Simulation summary

Task: estimate the PET-OMat-S (machine-learned potential) result for CoNiRu2Cu3 (space group Imm2, orthorhombic).
Answer: isotropic shear modulus μ (Hill approximation) 73.96 GPa, Young's modulus (Voigt–Reuss–Hill average) 194.8 GPa, highest Γ-point phonon frequency of the simulation cell 249.4 1/cm, enthalpy of mixing ΔH_mix from the Imm2 end members CoNi3Cu3 and CoRu3Cu3 40.45 meV atom⁻¹, Voigt-Reuss-Hill Poisson ratio ν_VRH 0.317 and aggregate compressional wave velocity VP 5.264 km s⁻¹

Q: What does PET-OMAD-S (machine-learned potential) give for HfZr6N7 (space group I4/mmm)?
A: The isotropic shear modulus μ (Hill approximation) is 136.8 GPa, the Young's modulus (Voigt–Reuss–Hill average) is 346.1 GPa, the elastic tensor component C11 is 418.7 GPa, the elastic tensor component C12 is 218.9 GPa, the elastic tensor component C13 is 98.63 GPa and the elastic tensor component C33 is 541.3 GPa.

Task: estimate the HISS result for BaCoTe2O8 (space group C2/m) (remark: doubtful).
Answer: reciprocal of the direction-averaged inverse hole effective mass 3.641 m0

Q: What does DFT-HSE06 give for a (11-20) film of YPd2Sb (slab thickness of about 11 Å, indexed in the ordered cell, Pd atoms nearest the surface replaced with Ni)?
A: The calculated band gap is 0.00 eV.

Q: What does DFT (LDA) give for a sheet of InGa3Se3S (space group Pm, monoclinic) (N = 2 layers)?
A: The calculated minimum direct energy gap is 1.328 eV.

Q: What does DFT-PBEsol give for the (11-20) surface of V4GeSiN2 (space group P-6m2) (4.4 Å film)?
A: The E_vac − EF is 4.04 eV.

Experiment gives undoped CoAsS (cobaltite, Pca21) a band gap of 0.6 eV (298 K).
Q: What does DFT-PBEsol give for arsenic-site antimony (Sb_{As}) in cobalt arsenic sulfide (space group P213, cubic) (1-in-8 replacement)?
A: The calculated widest DOS gap near the Fermi level EF is 0.780 eV and the calculated E_LUMO − E_HOMO is 0.780 eV.

Q: What does WC give for ordered Zr0.5Ti0.5O2 (001) (space group P21, monoclinic) (t_film = 15.3 Å)?
A: The EA is 1.42 eV.

Q: What does DFT-r2SCAN give for a (10-10) film of Sc6MnAs2 (slab thickness of about 12 Å, indexed in the ordered cell, Sc atoms nearest the surface replaced with Hf)?
A: The near-Fermi-level density of states (DOS, window half-width ≈ 0.2 eV) is 0.561 states/eV per atom, the spin polarization around the Fermi energy is 15.27 % and the largest atomic spin magnetic moment is 2.585 μ_B.

Task: estimate the DFT-PBEsol result for a (10-10) film of Mg3Y3Pd2Au (slab thickness of about 13 Å, indexed in the ordered cell, Y atoms nearest the surface replaced with Sc).
Answer: E_vac − EF 3.44 eV

Q: What does DFT-PBEsol give for a neutral silicon vacancy (V_{Si}) (site 3 of 5) in SnSi5 (space group Cmc21, orthorhombic) (supercell of 36 atoms, under tin-rich conditions) (remark: doubtful: a label or description may not fit the structure that was computed)?
A: The energy of formation is 2.85 eV.

Q: What does PET-OMAD-S (machine-learned potential) give for Sr2Ca2Mg (space group I4/mmm)?
A: The frequency of the lowest Γ-point optical mode (negative values denote imaginary frequencies) is 63.75 1/cm.

Q: What does DFT-PBEsol give for carbon-site boron (B_{C}) in V4ZnGeC2 (space group P-6m2, hexagonal) (1-in-8 replacement)?
A: The energy of substitution is 0.76 eV.

Task: estimate the DFT (LDA) result for Nb substituting for Sc in ScRhAu2 (space group P4/mmm) (1 in 8).
Answer: near-Fermi-level density of states (DOS, window half-width ≈ 0.4 eV) 0.409 states/eV per atom

Q: What does DFT-HSE06 give for FrLiZnPo2 (space group I-4m2)?
A: The volume is 35.0 Å³ per atom.

Q: What does HSE06+D3(BJ) give for aluminum-site germanium (Ge_{Al}) (site 1 of 3) in InGa4Al3Se8 (space group P3m1, trigonal) (1-in-12 replacement)?
A: The calculated E_LUMO − E_HOMO is 0.000 eV.